Relaxed structures from a DFT study of In on Si's site at the C core of the 90° Shockley partial in SiC (F-43m)

They can include metastable forms and reference structures, such as a clean host or a free molecule. Learned potentials proposed many of the starting structures, and made any amorphous part.

The defect in the dipole's cell (C288InSi287, net moment 1 μB), relaxed in r2SCAN:
576
Lattice="15.0888 -15.1411 0.0158 16.9147 15.1411 -0.0209 0 0 12.3218" pbc="T T T"
C 8.447 -7.861 0.011
Si 15.611 -7.253 0.006
C 15.643 -5.363 0.006
C 20.924 -5.391 0.009
Si 22.698 -4.801 0.025
Si 6.6 -4.689 0.009
Si 17.429 -4.738 0.006
C 22.748 -2.919 0.027
C 27.835 -2.91 0.01
C 6.523 -2.799 0.005
C 12.194 -2.819 0.001
C 17.531 -2.849 0.003
Si 2.873 -2.194 0.01
Si 14.031 -2.196 0.004
C 2.615 -0.307 0.031
C 14.291 -0.313 0.006
Si 0.812 0.323 0.002
Si 6.05 0.362 0.016
C 16.282 2.21 0.002
C 27.282 2.183 -0.007
C 11.073 2.346 -0.005
Si 18.087 2.839 0
Si 12.826 2.898 0.002
C 18.158 4.732 0.003
C 23.556 4.717 0.01
C 12.87 4.764 0.008
Si 14.632 5.377 0.006
Si 19.956 5.353 0.006
Si 25.363 5.358 -0.003
C 9.34 7.239 0.001
C 14.638 7.255 0.008
C 19.97 7.253 0.002
Si 11.103 7.852 0.025
Si 16.402 7.887 0.001
Si 21.757 7.895 0.003
C 16.363 9.775 -0.003
C 21.73 9.795 -0.006
Si 12.822 10.356 0.008
Si 18.128 10.409 -0.007
C 18.029 12.299 -0.016
Si 14.465 12.911 -0.018
Si 10.914 0.501 0.139
Si 23.575 2.796 0.052
C 11.076 9.719 0.056
Si 24.517 -2.349 0.159
C 25.201 -0.568 0.412
Si 8.814 0.505 1.167
C 26.575 -0.505 1.262
C 9.409 -2.727 1.448
C 13.057 -12.929 1.54
Si 14.819 -12.293 1.547
C 14.741 -10.404 1.546
C 20.032 -10.37 1.531
Si 11.152 -9.77 1.547
Si 16.508 -9.773 1.547
C 11.143 -7.862 1.544
C 16.49 -7.888 1.546
C 21.776 -7.888 1.541
Si 18.258 -7.259 1.546
Si 12.938 -7.241 1.546
C 18.282 -5.383 1.546
C 7.55 -5.287 1.545
C 12.969 -5.344 1.547
Si 20.053 -4.775 1.55
Si 9.368 -4.653 1.507
Si 14.772 -4.727 1.547
C 20.12 -2.906 1.544
C 14.875 -2.835 1.55
Si 16.691 -2.206 1.542
Si 11.337 -2.148 1.527
C 22.035 -0.485 1.5
C 16.931 -0.32 1.53
Si 18.757 0.304 1.504
Si 30.174 0.318 1.506
C 3.262 2.228 1.532
C 13.65 2.22 1.543
C 18.971 2.194 1.532
C 8.45 2.318 1.467
Si 15.429 2.849 1.543
Si 20.813 2.795 1.536
Si 26.307 2.81 1.538
Si 4.984 2.902 1.516
Si 10.202 2.945 1.526
C 15.499 4.736 1.545
C 20.856 4.707 1.543
C 26.281 4.727 1.531
C 10.222 4.793 1.541
Si 6.698 5.397 1.509
Si 11.991 5.379 1.547
Si 17.279 5.366 1.543
C 17.293 7.258 1.542
C 22.67 7.265 1.546
Si 13.748 7.872 1.549
Si 19.073 7.89 1.54
C 13.712 9.75 1.55
C 19.041 9.787 1.535
Si 15.462 10.395 1.536
Si 20.82 10.434 1.534
C 15.367 12.283 1.522
Si 17.108 12.931 1.521
C 16.885 14.823 1.516
Si 23.546 -7.299 1.555
Si 7.547 -7.218 1.556
C 23.537 -5.451 1.567
Si 25.279 -4.832 1.637
C 3.823 -2.811 1.554
Si 21.888 -2.322 1.561
Si 26.948 -2.342 1.564
Si 5.609 -2.142 1.567
C 5.336 -0.256 1.613
C 11.756 -0.298 1.591
Si 3.481 0.344 1.562
Si 13.5 0.329 1.561
C 24.481 2.331 1.623
Si 22.66 5.344 1.561
C 11.99 7.242 1.559
C 25.234 -2.976 1.74
In 24.027 0.258 2.015
C 9.092 -0.275 2.894
Si 8.6 -2.1 3.021
C 29.271 -0.333 3.004
Si 21.322 0.236 3.042
Si 27.407 0.279 2.969
Si 7.58 2.945 3.015
C 7.581 4.798 3.044
C 15.717 -12.926 3.086
Si 17.467 -12.287 3.091
C 12.057 -10.413 3.084
C 17.396 -10.405 3.086
Si 13.84 -9.778 3.086
Si 19.151 -9.765 3.082
C 8.447 -7.865 3.094
C 13.825 -7.884 3.085
C 19.129 -7.896 3.085
Si 15.608 -7.257 3.086
Si 20.893 -7.284 3.084
Si 10.242 -7.217 3.082
C 15.641 -5.368 3.086
C 20.894 -5.431 3.092
C 10.258 -5.293 3.07
Si 22.659 -4.861 3.103
Si 12.082 -4.698 3.087
Si 17.425 -4.742 3.086
Si 6.652 -4.631 3.092
C 22.644 -3.039 3.11
C 17.522 -2.855 3.085
C 27.844 -2.903 3.102
C 12.163 -2.802 3.097
C 6.645 -2.665 3.091
Si 2.866 -2.197 3.087
Si 14.021 -2.19 3.093
Si 19.311 -2.239 3.084
C 2.623 -0.306 3.085
C 14.293 -0.308 3.114
C 19.523 -0.348 3.07
Si 0.824 0.324 3.067
Si 10.864 0.347 3.093
Si 16.101 0.322 3.089
C 21.688 2.143 3.091
C 11.017 2.237 3.062
C 16.289 2.21 3.081
C 27.251 2.175 3.052
C 5.824 2.35 3.068
Si 18.094 2.837 3.075
Si 29.042 2.828 3.055
Si 12.792 2.854 3.078
C 12.849 4.734 3.085
C 18.164 4.733 3.079
C 23.551 4.722 3.133
Si 9.344 5.395 3.076
Si 14.621 5.362 3.084
Si 19.963 5.355 3.082
Si 25.364 5.354 3.081
C 9.339 7.247 3.086
C 14.63 7.244 3.087
C 19.98 7.264 3.079
Si 11.108 7.843 3.103
Si 16.398 7.881 3.081
Si 21.772 7.912 3.083
C 11.09 9.695 3.13
C 16.359 9.77 3.076
C 21.762 9.835 3.074
Si 12.824 10.354 3.096
Si 18.124 10.406 3.072
C 18.024 12.296 3.062
Si 14.462 12.916 3.053
Si 6.015 0.5 3.215
Si 23.566 2.81 3.173
Si 24.315 -2.37 3.347
C 23.755 -0.645 4.05
Si 8.107 0.51 4.251
C 22.229 -0.531 4.478
C 26.706 -0.388 4.537
C 13.042 -12.936 4.617
Si 14.812 -12.299 4.624
C 14.737 -10.409 4.627
C 20.031 -10.367 4.631
Si 11.153 -9.775 4.625
Si 16.506 -9.776 4.627
C 11.141 -7.868 4.621
C 16.487 -7.891 4.627
C 21.778 -7.888 4.625
Si 18.256 -7.262 4.625
Si 23.547 -7.293 4.643
Si 7.544 -7.222 4.636
Si 12.936 -7.245 4.624
C 12.97 -5.35 4.622
C 18.278 -5.386 4.628
C 7.549 -5.293 4.632
Si 20.049 -4.782 4.63
Si 9.364 -4.657 4.623
Si 14.772 -4.73 4.626
C 20.106 -2.915 4.634
C 3.806 -2.83 4.621
C 14.879 -2.842 4.627
C 9.401 -2.73 4.62
Si 21.866 -2.353 4.638
Si 26.954 -2.284 4.634
Si 16.69 -2.208 4.626
Si 5.574 -2.143 4.627
C 16.928 -0.322 4.627
Si 3.419 0.335 4.644
Si 13.435 0.34 4.65
Si 18.728 0.309 4.613
Si 30.155 0.312 4.565
C 3.255 2.228 4.62
C 13.638 2.221 4.623
C 18.956 2.2 4.618
C 8.44 2.319 4.551
Si 15.426 2.845 4.619
Si 20.789 2.81 4.618
Si 26.34 2.813 4.631
Si 4.98 2.907 4.62
Si 10.196 2.899 4.6
C 15.496 4.733 4.623
C 20.846 4.717 4.626
C 26.283 4.718 4.615
C 10.218 4.764 4.611
Si 6.7 5.395 4.596
Si 11.986 5.367 4.628
Si 17.278 5.363 4.62
C 11.988 7.233 4.64
C 17.291 7.254 4.62
C 22.663 7.272 4.631
Si 13.748 7.865 4.629
Si 19.071 7.885 4.619
C 13.716 9.741 4.628
C 19.037 9.78 4.612
Si 15.462 10.395 4.615
Si 20.814 10.424 4.612
C 15.368 12.286 4.598
Si 17.109 12.931 4.599
C 16.888 14.825 4.579
C 23.545 -5.441 4.652
Si 25.306 -4.849 4.695
Si 11.294 -2.151 4.652
C 5.163 -0.282 4.681
C 11.574 -0.268 4.696
C 24.564 2.148 4.74
Si 22.647 5.357 4.651
C 25.293 -3.012 4.761
Si 24.974 0.255 5.034
C 7.825 -0.283 5.961
C 10.27 -5.324 6.15
Si 8.318 -2.135 6.093
C 19.606 -0.344 6.12
C 29.362 -0.339 6.116
Si 21.471 0.244 6.074
Si 27.568 0.259 6.073
C 21.687 2.149 6.143
C 5.875 2.255 6.144
Si 29.046 2.831 6.148
Si 7.59 2.932 6.103
C 7.581 4.786 6.13
C 18.03 12.298 6.143
Si 14.472 12.906 6.141
C 15.712 -12.926 6.166
Si 17.461 -12.285 6.17
C 12.056 -10.413 6.167
C 17.397 -10.399 6.168
Si 13.838 -9.777 6.168
Si 19.15 -9.745 6.164
C 8.443 -7.876 6.174
C 13.823 -7.882 6.167
C 19.137 -7.873 6.166
Si 15.608 -7.256 6.167
Si 20.907 -7.26 6.165
Si 10.241 -7.236 6.162
C 15.641 -5.365 6.169
C 20.927 -5.388 6.171
Si 22.702 -4.793 6.19
Si 6.599 -4.69 6.171
Si 12.089 -4.713 6.163
Si 17.427 -4.738 6.168
C 22.754 -2.91 6.194
C 27.848 -2.919 6.17
C 6.522 -2.8 6.166
C 12.191 -2.822 6.163
C 17.525 -2.85 6.169
Si 2.874 -2.194 6.169
Si 14.029 -2.197 6.166
Si 19.32 -2.229 6.164
C 2.616 -0.308 6.19
C 14.289 -0.314 6.168
Si 0.814 0.322 6.16
Si 16.087 0.321 6.158
Si 6.05 0.361 6.177
C 16.281 2.21 6.162
C 27.271 2.156 6.157
C 11.073 2.345 6.155
Si 18.085 2.84 6.157
Si 23.54 2.759 6.222
Si 12.827 2.897 6.163
C 18.156 4.732 6.163
C 23.548 4.688 6.186
C 12.87 4.762 6.168
Si 25.351 5.336 6.16
Si 9.346 5.382 6.151
Si 14.632 5.376 6.165
Si 19.953 5.352 6.165
C 9.342 7.235 6.162
C 14.638 7.254 6.168
C 19.968 7.253 6.162
Si 11.107 7.842 6.187
Si 16.402 7.886 6.161
Si 21.755 7.895 6.167
C 11.086 9.701 6.218
C 16.363 9.774 6.156
C 21.729 9.795 6.157
Si 12.828 10.351 6.169
Si 18.128 10.409 6.152
Si 24.525 -2.315 6.328
Si 10.913 0.5 6.3
C 25.098 -0.491 6.819
Si 8.813 0.505 7.327
C 26.616 -0.493 7.488
C 9.408 -2.729 7.609
C 8.45 2.317 7.628
C 13.058 -12.933 7.699
Si 14.819 -12.293 7.706
C 14.741 -10.405 7.707
C 20.033 -10.369 7.692
Si 11.133 -9.8 7.708
Si 16.509 -9.771 7.707
C 11.131 -7.883 7.705
C 16.492 -7.885 7.707
C 21.778 -7.886 7.702
Si 12.93 -7.251 7.708
Si 18.263 -7.253 7.706
Si 23.549 -7.299 7.715
Si 7.544 -7.225 7.716
C 23.545 -5.451 7.725
C 12.964 -5.351 7.709
C 18.291 -5.372 7.707
C 7.548 -5.292 7.706
Si 20.066 -4.758 7.71
Si 9.366 -4.657 7.668
Si 14.769 -4.729 7.709
C 20.146 -2.874 7.706
C 3.822 -2.81 7.714
C 14.873 -2.837 7.713
Si 21.922 -2.28 7.72
Si 26.97 -2.334 7.72
Si 16.689 -2.206 7.707
Si 5.608 -2.142 7.728
Si 11.336 -2.15 7.689
C 22.168 -0.388 7.66
C 16.926 -0.319 7.696
Si 3.481 0.344 7.723
Si 13.497 0.329 7.723
Si 18.748 0.308 7.671
Si 30.183 0.314 7.662
C 3.263 2.228 7.692
C 13.65 2.22 7.705
C 18.961 2.198 7.695
Si 26.271 2.731 7.704
Si 15.429 2.849 7.705
Si 20.796 2.803 7.698
Si 4.985 2.903 7.677
Si 10.202 2.944 7.688
C 15.498 4.736 7.706
C 20.848 4.709 7.705
C 26.246 4.671 7.693
C 10.223 4.792 7.702
Si 22.654 5.334 7.725
Si 6.699 5.399 7.67
Si 11.993 5.376 7.709
Si 17.278 5.367 7.704
C 11.993 7.236 7.722
C 17.292 7.259 7.703
C 22.667 7.258 7.707
Si 13.75 7.87 7.71
Si 19.072 7.89 7.701
C 13.716 9.747 7.711
C 19.04 9.788 7.696
Si 15.464 10.394 7.697
Si 20.819 10.435 7.695
C 15.373 12.28 7.682
Si 17.111 12.93 7.681
C 16.892 14.822 7.673
Si 25.293 -4.84 7.788
C 5.335 -0.256 7.773
C 11.754 -0.299 7.752
C 24.382 2.112 7.812
C 25.265 -2.995 7.876
Si 23.914 0.233 8.038
C 9.091 -0.276 9.054
Si 27.435 0.272 9.097
C 15.718 -12.926 9.245
C 12.056 -10.416 9.245
C 17.398 -10.403 9.247
Si 13.839 -9.778 9.245
Si 19.152 -9.762 9.242
C 13.826 -7.884 9.246
C 19.133 -7.891 9.245
Si 15.61 -7.255 9.246
Si 20.897 -7.278 9.243
Si 10.237 -7.225 9.242
C 15.645 -5.366 9.247
C 20.904 -5.421 9.249
C 10.256 -5.298 9.23
Si 12.08 -4.701 9.248
Si 17.431 -4.736 9.247
C 17.532 -2.849 9.245
Si 2.866 -2.196 9.248
Si 19.323 -2.227 9.244
Si 8.6 -2.101 9.182
C 2.624 -0.306 9.246
C 19.545 -0.338 9.224
C 29.299 -0.334 9.162
Si 0.825 0.324 9.227
Si 21.342 0.264 9.192
C 11.017 2.237 9.223
C 16.287 2.212 9.244
C 27.255 2.172 9.212
C 5.824 2.351 9.229
Si 18.091 2.84 9.24
Si 29.041 2.827 9.213
Si 7.58 2.946 9.176
Si 12.792 2.854 9.24
C 12.849 4.734 9.249
C 18.162 4.735 9.242
C 7.582 4.799 9.205
Si 25.354 5.337 9.241
Si 9.345 5.396 9.237
Si 14.621 5.362 9.246
Si 19.96 5.356 9.246
C 9.341 7.247 9.246
C 14.63 7.244 9.249
C 19.978 7.265 9.241
Si 16.397 7.882 9.244
Si 21.771 7.913 9.242
C 16.36 9.77 9.239
C 21.761 9.835 9.234
Si 18.124 10.407 9.234
C 18.024 12.296 9.224
Si 14.47 12.916 9.214
Si 17.468 -12.286 9.251
C 8.443 -7.876 9.253
Si 22.67 -4.852 9.257
Si 6.651 -4.631 9.252
C 22.675 -3.026 9.255
C 27.855 -2.908 9.263
C 12.161 -2.803 9.258
C 6.644 -2.665 9.251
Si 14.02 -2.19 9.254
C 14.291 -0.307 9.276
Si 10.864 0.347 9.254
Si 16.098 0.323 9.252
C 21.664 2.155 9.261
Si 23.535 2.768 9.338
C 23.548 4.691 9.284
Si 11.11 7.842 9.265
C 11.094 9.694 9.291
Si 12.829 10.354 9.257
Si 24.356 -2.354 9.423
Si 6.014 0.501 9.376
C 23.846 -0.517 9.882
Si 8.106 0.51 10.412
C 22.309 -0.51 10.577
C 26.769 -0.37 10.667
Si 30.162 0.314 10.724
C 8.44 2.319 10.711
C 16.892 14.825 10.743
C 13.046 -12.933 10.775
Si 14.815 -12.297 10.784
C 14.74 -10.407 10.786
C 20.031 -10.366 10.792
Si 11.157 -9.77 10.785
Si 16.508 -9.773 10.787
C 11.143 -7.864 10.781
C 16.49 -7.887 10.787
C 21.779 -7.885 10.784
Si 18.26 -7.257 10.785
Si 23.548 -7.29 10.801
Si 7.544 -7.221 10.793
Si 12.939 -7.243 10.785
C 18.286 -5.378 10.787
C 23.545 -5.437 10.808
C 7.549 -5.292 10.791
C 12.972 -5.348 10.783
Si 20.06 -4.772 10.788
Si 25.301 -4.836 10.843
Si 9.364 -4.657 10.782
Si 14.775 -4.728 10.786
C 20.133 -2.898 10.787
C 3.805 -2.829 10.783
C 14.882 -2.84 10.787
C 9.401 -2.73 10.78
Si 21.905 -2.338 10.778
Si 26.96 -2.271 10.784
Si 11.293 -2.151 10.813
Si 16.694 -2.206 10.785
Si 5.574 -2.143 10.788
C 5.162 -0.281 10.842
C 16.933 -0.32 10.784
Si 3.418 0.336 10.806
Si 13.434 0.34 10.812
Si 18.736 0.312 10.768
C 3.255 2.228 10.781
C 13.638 2.221 10.785
C 18.956 2.203 10.783
Si 15.426 2.846 10.782
Si 20.789 2.813 10.791
Si 26.352 2.825 10.783
Si 4.98 2.908 10.78
Si 10.196 2.9 10.761
C 15.496 4.734 10.786
C 20.846 4.719 10.79
C 26.287 4.726 10.775
C 10.218 4.765 10.773
Si 6.701 5.396 10.756
Si 11.985 5.369 10.791
Si 17.278 5.364 10.783
Si 22.65 5.358 10.802
C 11.987 7.236 10.804
C 17.291 7.255 10.783
C 22.664 7.273 10.785
Si 13.748 7.866 10.792
Si 19.071 7.886 10.781
C 13.715 9.742 10.793
C 19.037 9.781 10.774
Si 15.461 10.396 10.778
Si 20.814 10.425 10.773
C 15.367 12.288 10.765
Si 17.11 12.932 10.762
C 25.28 -2.987 10.89
C 11.573 -0.268 10.857
C 24.573 2.158 10.88
Si 25.021 0.282 11.039
C 7.825 -0.282 12.122
Si 21.513 0.239 12.225
Si 27.58 0.295 12.211
C 15.711 -12.926 12.328
Si 17.461 -12.285 12.331
C 12.064 -10.401 12.327
C 17.397 -10.399 12.328
Si 13.845 -9.771 12.328
Si 19.15 -9.746 12.324
C 13.827 -7.877 12.327
C 19.137 -7.874 12.326
Si 20.906 -7.262 12.325
Si 10.247 -7.226 12.322
C 10.273 -5.318 12.31
Si 12.092 -4.709 12.323
Si 19.328 -2.23 12.319
Si 8.319 -2.134 12.254
C 19.618 -0.344 12.264
C 29.362 -0.333 12.282
Si 16.091 0.322 12.317
C 21.718 2.147 12.31
C 5.875 2.256 12.305
Si 29.057 2.844 12.306
Si 7.59 2.932 12.264
C 7.58 4.787 12.29
Si 9.346 5.384 12.311
